[r²SCAN+rVV10 on rescaled r²SCAN geometries] scandium trialuminide [Pm-3m], B bound to the Sc vacancy, B coordination: 4 Al + 1 Sc, vacancy E_f included, B ref.: B2H6 with H2 evolved, Sc ref.: pure element (remark: not checked against measurements; a site further from the vacancy may bind it more): solution energy (without zero-point energy) = 4.13 eV, solution energy (with zero-point energy from r2SCAN) = 3.78 eV
[PBEsol on rescaled r²SCAN geometries] titanium disilicide [Cmcm], O bound to the Ti vacancy, O neighboring 3 Si, incl. Ti vacancy formation, μ_O from O2(g), μ_Ti from pure Ti (remark: not checked against measurements): solution energy (without zero-point energy) = 1.20 eV, solution energy (with zero-point energy from r2SCAN) = 1.24 eV
[PBEsol on rescaled r²SCAN geometries] copper dialuminide [I4/mcm], sulfur at an interstitial site (S_i), S absorbed from S2 gas into its preferred site, coordinated to 4 Al (remark: not checked against measurements): solution energy (without zero-point energy) = -0.34 eV, solution energy (with zero-point energy from r2SCAN) = -0.31 eV
[HSE06 on r²SCAN geometries] a-SiOₓ, x = 1.5, with a single Mg interstitial, charge +2, Fermi level at the gap centre, ⟨lowest-energy site⟩ averaged over the simulation cells (remark: not checked against measurements; the glass is a bond-switching model; the glass settled further in some cells): solution energy (against a free Mg atom) = 0.18 eV